First-principles data

Hf3TaPt8 in Immm by MACE-MPA-0 (machine-learned potential) (remark: doubtful: the cell and its end members may not have kept one structure) => mixing enthalpy with respect to I4/mmm HfPt2 and I4/mmm TaPt2 -0.941 meV per atom
HfTaPt4 in Cmmm by r2SCAN (remark: doubtful: the cell and its end members may not have kept one structure) => mixing enthalpy with respect to I4/mmm HfPt2 and I4/mmm TaPt2 -16.49 meV per atom